Calculated properties

## amorphous In-Ga oxide (In:Ga = 1:2), Ga atom (bonded to 4 O; 3.17 Å from the defect) at an O vacancy holding one H (charge +1; as H on metal; the missing O was bonded to 1 In and 3 Ga; nearest metals Ga at 2.1 Å, Ga at 2.1 Å, In at 2.2 Å, Ga at 2.4 Å and Ga at 3.2 Å)
r²SCAN results
remark: such values missed their lab check; a learned potential made the glass
⁷¹Ga quadrupole coupling constant (C_Q): 16.8 MHz
quadrupole asymmetry parameter η: 0.33

## amorphous In-Ga-Zn-O (In:Ga:Zn = 4:2:3), Ga atom (bonded to 4 O; 2.79 Å from the defect) at interstitial H (charge +1; as a hydroxyl; nearest metals In at 2.6 Å, In at 2.6 Å, In at 2.7 Å, Ga at 2.8 Å and In at 3.0 Å)
HSE06 on r2SCAN geometries results
remark: such values missed their lab check; a learned potential made the glass
⁷¹Ga quadrupole coupling constant (C_Q): -5.0 MHz

## amorphous Ga-Zn oxide (Ga:Zn = 5:1), Ga atom (bonded to 5 O at 1.84 to 2.04 Å), defect-free, quenched sample 2
HSE06 on r2SCAN geometries results
remark: such values missed their lab check; a learned potential made the glass; the sign means little, as η is near 1
⁷¹Ga quadrupole coupling constant (C_Q): -8.9 MHz

## amorphous In-Ga-Zn-O (In:Ga:Zn = 1:3:6), Ga atom (bonded to 4 O; 2.70 Å from the defect) at interstitial H (charge -1; as H on metal; nearest metals Ga at 1.6 Å, Zn at 1.9 Å, Zn at 2.6 Å, Ga at 2.7 Å and Ga at 3.1 Å)
r²SCAN results
remark: such values missed their lab check; a learned potential made the glass; usually not the lowest form at this charge
⁷¹Ga quadrupole coupling constant (C_Q): -10.2 MHz
quadrupole asymmetry parameter η: 0.72

## a-In-Ga-O (cation ratio In:Ga = 1:1), Ga atom (bonded to 4 O; 2.94 Å from the defect) at interstitial H (charge -1; as H on metal; nearest metals In at 1.8 Å, Ga at 2.7 Å, In at 2.8 Å, Ga at 2.9 Å and Ga at 3.1 Å)
HSE06 on r2SCAN geometries results
remark: such values missed their lab check; a learned potential made the glass; usually not the lowest form at this charge
⁷¹Ga quadrupole coupling constant (C_Q): 26.1 MHz

## amorphous InGaZnO4 (cooled at 270 K/ps), Ga atom (bonded to 5 O; 3.53 Å from the defect) at an O vacancy holding two H (charge 0; as two H on metals; the missing O was bonded to 3 Zn; nearest metals Zn at 1.6 Å, Zn at 2.1 Å, Zn at 2.3 Å, Zn at 3.1 Å and In at 3.7 Å)
r²SCAN results
remark: such values missed their lab check; a learned potential made the glass
⁷¹Ga quadrupole coupling constant (C_Q): 13.2 MHz
quadrupole asymmetry parameter η: 0.37

## amorphous Ga2O3, Ga atom (bonded to 4 O at 1.82 to 1.91 Å), defect-free, quenched sample 1
LAK on r2SCAN geometries results
remark: such values missed their lab check; a learned potential made the glass
⁷¹Ga quadrupole coupling constant (C_Q): 14.4 MHz

## amorphous In-Ga-Zn oxide (In:Ga:Zn = 2:1:1), Ga atom (bonded to 4 O; 3.55 Å from the defect) at an O vacancy holding one H (charge +1; as H on metal; the missing O was bonded to 2 In and 1 Ga; nearest metals In at 2.1 Å, In at 2.1 Å, Ga at 2.8 Å, Zn at 3.7 Å and Ga at 3.9 Å)
HSE06 on r2SCAN geometries results
remark: such values missed their lab check; a learned potential made the glass; includes a lasting rearrangement of the glass
⁷¹Ga quadrupole coupling constant (C_Q): 14.6 MHz